Computed values

Si on Y's site in cubic Y2O3 [Ia-3] (charge -1, on the Y site with 6 O at 2.25 to 2.33 Å, atom: Y with 6 O at 2.25 to 2.47 Å and 1 Si at 2.90 Å, 2.9 Å from the defect) was studied in HSE06 ΔSCF on r²SCAN geometries (remark: such values missed their lab check, which had only other elements), where its core-level Y 3d binding-energy shift (relative to the same site in the perfect crystal) equals -0.54 eV and its core-level Y 3d binding-energy shift (relative to the mean over Y's sites in the perfect crystal) equals -0.46 eV.